DFT results

r²SCAN+rVV10//rev-vdW-DF2 predicts that the transfer of one hydrogen atom from NH3* to the surface, leaving NH2*, on Ru(0001) initially covered with 1.9 EtCp groups/nm² (1.59 nm² cell) (remark: the same calculation in rev-vdW-DF2 missed its lab check on clean surfaces' barriers) has an activation energy from the adsorbed reactant of 1.17 eV, an E_TS − E(separately adsorbed products) of 1.55 eV and an E_a,app (from the gas-phase reactant) of 0.27 eV.